Formula & Space group & experiment & Theory & Crystal density [g/cc] & Decomposition energy ΔE$_d$ (compound minus competing phases) [meV atom⁻¹] & Cohesive energy (E$_{coh}$) [eV atom⁻¹] \\
\hline
molybdomenite (PbSeO$_3$) & - & density = 7.12 g/cm³ (molybdomenite, calculated from X-ray cell) & r2SCAN+rVV10 & 7.14 & -63 & 4.03 \\
Hg$_2$Li$_2$GeTe$_5$ & P1, no. 1 & - & DFT-r2SCAN & 5.78 & 13 & 2.38 \\
Cd$_3$KCsO$_4$ & Cm, no. 8 & - & DFT-r2SCAN & 5.58 & 32 & 3.03 \\
MoPbO$_4$ & P4/nbm, no. 125 & MoPbO4 (wulfenite, I41/a): density = 6.7 g/cm³ & r2SCAN+rVV10 & 6.95 & 43 & 5.38 \\